Compound	Space group	System	Theory	Remark	Result
MnRuSe2	No. 115	sheet, 2 layers	r2SCAN+D3(BJ)	doubtful	average DOS within approximately ±0.2 eV of the Fermi level 0.439 states/eV per atom; spin polarization around the Fermi energy 18.17 %; highest spin magnetic moment among all atomic sites 3.400 μ_B
ilmenite-type magnesium metagermanate	-	W_Ge center, 1 in 8	vdW-DF-cx	doubtful: it includes the strain energy of another functional's geometry	ΔE_sub 0.97 eV
Ga3Al2P4Sb	Imm2	neutral P-on-Ga antisite (site 1 of 3), 50-atom cell, from the pure elements	DFT (PBEsol)	-	defect formation energy 2.49 eV
Fe3Co3Ni2	No. 69	-	DFT (PBEsol)	-	atomic volume 10.7 Å³ per atom
Ti4Pt3NiGe4	No. 38	-	r2SCAN+SOC	-	theoretical widest DOS gap near the Fermi level EF 0.767 eV; theoretical gap between the highest occupied and lowest unoccupied levels 0.767 eV
Ba2UMnS6	No. 225	-	r2SCAN meta-GGA	-	atomic volume 25.0 Å³ per atom
bridgmanite (magnesium metasilicate)	No. 62	Bi_Mg center, 1 in 8	TASK	-	cell spin magnetic moment 0.996 μ_B; highest spin magnetic moment among all atomic sites 0.534 μ_B
lead metastannate (PbSnO3)	No. 148	Bi_Sn center, 1 in 8	MACE-MPA-0 (machine-learned potential)	doubtful: it relaxed to a cell whose proportions differ from the given one's by over 8%	ΔE_sub 2.22 eV
TaPt2SSe5	No. 8	-	HISS	-	average DOS within approximately ±0.4 eV of the Fermi level 0.300 states/eV per atom
Nb2Cu	I4/mcm	(101) surface, 3.8 Å film	HSE06 hybrid DFT	doubtful: it includes the strain energy of another functional's geometry	surface energy per unit area 2.13 J/m^2
Ru3PtPd2Si3	No. 6	Pb_Pt center, 1 in 4	DFT (PBEsol)	-	ΔE_sub 3.63 eV
lead(IV) sulfide (PbS2)	No. 205	-	DFT (PBEsol)	-	atomic volume 26.8 Å³ per atom
InGaAs2	I-42d	(110) surface, 10.4 Å film	DFT (PBEsol)	-	valence band maximum below the vacuum level 4.90 eV
molybdenum borocarbide (Mo2BC)	No. 63	-	r2SCAN meta-GGA	-	atomic volume 10.3 Å³ per atom
CuAlSSe	No. 24	Sn_Al center, 1 in 8	r2SCAN meta-GGA	-	length of lattice vector a 5.472 Å; cell length b 5.475 Å; cell length c 10.92 Å; average bond length at the dopant site (4 nearest neighbors) 2.632 Å; lattice volume change on a per-atom basis 2.634 %
MnAu2Sn6	No. 71	(100) slab, 9.0 Å film	r2SCAN meta-GGA	-	average DOS within approximately ±0.2 eV of the Fermi level 0.439 states/eV per atom; spin polarization around the Fermi energy -5.01 %; highest spin magnetic moment among all atomic sites 4.149 μ_B
Mg3PtAl3Ge2	No. 189	Pb_Ge center, 1 in 6	MS-PBEl	-	average DOS within approximately ±0.4 eV of the Fermi level 0.211 states/eV per atom
La3HfBi5	No. 193	Zr_La center, 1 in 12	DFT (PBEsol)	-	ΔE_sub 2.16 eV
WMoS3Se	No. 44	Bi_Mo center (site 1 of 2), 1 in 4	rVV10	doubtful	cell spin magnetic moment 0.249 μ_B; highest spin magnetic moment among all atomic sites 0.062 μ_B
Al3PAsSb	No. 20	(110) slab, 11.0 Å film	TASK	-	electron affinity χ 3.84 eV
Ti2In5	-	(100) film, about 10 Å thick, with Ga for the outermost In	HSE12s	-	average DOS within approximately ±0.2 eV of the Fermi level 0.421 states/eV per atom; spin polarization around the Fermi energy -5.86 %; highest spin magnetic moment among all atomic sites 1.395 μ_B
Ti2Rh	No. 139	(110) slab, 6.4 Å film	HISS	doubtful: it includes the strain energy of another functional's geometry	surface energy per unit area 2.49 J/m^2
Ca2Au4Ga3Sn	P-4m2	neutral Ca vacancy, 30-atom cell	r2SCAN meta-GGA	-	average DOS within approximately ±0.4 eV of the Fermi level 0.377 states/eV per atom
HfNb2TiO8	No. 5	-	HSE03	-	highest spin magnetic moment among all atomic sites 0.748 μ_B